Calculated properties

PBEsol on r2SCAN geometries run on molybdenum silicide (MoSi2) (I4/mmm), Co diffusing by the vacancy mechanism, on Mo's site, paired with a vacancy of Mo (remark: the same calculation in r2SCAN missed its lab check; may not be converged with the cell's size; an upper bound; a lower path may be missing) finished: activation energy of diffusion at a fixed vacancy concentration = 5.80 eV
r2SCAN meta-GGA run on hafnium boride (HfB2) (P6/mmm), La diffusing by the vacancy mechanism, on Hf's site, paired with a vacancy of Hf (remark: this method missed its lab check; may not be converged with the cell's size) finished: activation energy of diffusion at a fixed vacancy concentration = 6.34 eV
r2SCAN meta-GGA run on iridium silicide (IrSi) (Pnma), Ru diffusing by the vacancy mechanism, on Ir's site, paired with a vacancy of Ir, axes b < a < c (remark: this method missed its lab check; an upper bound) finished: activation energy of diffusion at a fixed vacancy concentration = 2.87 eV
r2SCAN meta-GGA run on Ru-Al compound Ru2Al3 (I4/mmm), La diffusing by the vacancy mechanism, on Al's site, paired with a vacancy of Al (remark: this method missed its lab check) finished: activation energy of diffusion at a fixed vacancy concentration = 1.00 eV
optB86b-vdW on r2SCAN geometries run on Mo-Al compound Mo3Al (Pm-3n), Sn diffusing by the vacancy mechanism, on Mo's site, paired with a vacancy of Mo (remark: the same calculation in r2SCAN missed its lab check; an upper bound) finished: activation energy of diffusion at a fixed vacancy concentration = 2.32 eV
PBEsol on r2SCAN geometries run on Ta2C (P-3m1), Ti migration by the vacancy mechanism, on Ta's site, paired with a vacancy of Ta (remark: the same calculation in r2SCAN missed its lab check) finished: activation energy of diffusion at a fixed vacancy concentration = 3.22 eV
optB86b-vdW on r2SCAN geometries run on niobium carbide (NbC) (Fm-3m), In diffusing by the vacancy mechanism, on C's site, paired with a vacancy of C (remark: the same calculation in r2SCAN missed its lab check) finished: activation energy of diffusion at a fixed vacancy concentration = 2.86 eV
optB86b-vdW on r2SCAN geometries run on WSi2 (I4/mmm), V migration by the vacancy mechanism, on W's site, paired with a vacancy of W (remark: the same calculation in r2SCAN missed its lab check; may not be converged with the cell's size; an upper bound) finished: activation energy of diffusion at a fixed vacancy concentration = 6.51 eV
r2SCAN meta-GGA run on zirconium carbide (ZrC) (Fm-3m), Y diffusing by the vacancy mechanism, on Zr's site, paired with a vacancy of Zr (remark: this method missed its lab check; a lower path may be missing) finished: activation energy of diffusion at a fixed vacancy concentration = 4.35 eV
PBEsol on r2SCAN geometries run on Ir-Al compound IrAl (Pm-3m), K diffusing by the vacancy mechanism, on Ir's site, paired with a vacancy of Ir (remark: the same calculation in r2SCAN missed its lab check; an upper bound) finished: activation energy of diffusion at a fixed vacancy concentration = 4.51 eV
RPBE on r2SCAN geometries run on MoC (P-6m2), Ge migration by the vacancy mechanism, on C's site, paired with a vacancy of C (remark: the same calculation in r2SCAN missed its lab check) finished: activation energy of diffusion at a fixed vacancy concentration = 2.37 eV
RPBE on r2SCAN geometries run on Os-Al compound OsAl (Pm-3m), W diffusing by the vacancy mechanism, on Al's site, paired with a vacancy of Al (remark: the same calculation in r2SCAN missed its lab check) finished: activation energy of diffusion at a fixed vacancy concentration = 5.10 eV